First-principles data

DFT (r2SCAN) gives the (010) surface of Lu2Se3 in Immm (5.5 Å film) a specific surface energy of 0.4 J/m^2.

DFT (PBEsol) predicts that a (1 0 0)-oriented surface of Ni2LuB2C in I4/mmm (3.4 Å film) has a specific surface energy of 2.5 J/m^2.

PET-MAD-S 1.6 (machine-learned potential) gives the (11-20) surface of ZrMoN2 in P-6m2 (5.9 Å film) a specific surface energy of 2.4 J/m^2.

PET-OMat-S (machine-learned potential) predicts that the (100) surface of Cd2ZnS2Se in I-4m2 (6.1 Å film) has a specific surface energy of 0.3 J/m^2.

SevenNet-l3i5 (machine-learned potential) predicts that a (11-20)-oriented surface of rhombohedral Al4C3 in R-3m (6.7 Å film) has a specific surface energy of 1.7 J/m^2.

DFT (PBEsol) predicts that the (11-20) surface of Ru2PtNi in P3m1 (5.4 Å film) has a specific surface energy of 3.0 J/m^2.

PET-OMat-S+D3(BJ) (machine-learned potential) predicts that a (10-10)-oriented surface of InSc2N3 in P-3m1 (8.4 Å film) has a specific surface energy of 3.2 J/m^2.

DFT (PBEsol) predicts that a (11-20)-oriented surface of L11 CuNi (3.7 Å film) has a specific surface energy of 2.4 J/m^2.